1. MnSb2F8 (P21/c): PBE+U magnetic moment 0.46 μB per atom
2. Mg4Sb2O9 (P-3c1): PBE (remark: without LO-TO splitting) highest zone-center phonon 687 cm⁻¹
3. LaBiSc2O6 (P-3m1): PBE hole mass (harmonic mean over directions) 1.584 m_e
4. CuFe2Co2Ni7 (P-4m2): PBEsol density of states within about 0.4 eV of the Fermi level 0.992 states/eV per atom, spin polarisation near the Fermi level -55.16 %, largest spin moment on one atom 2.631 μB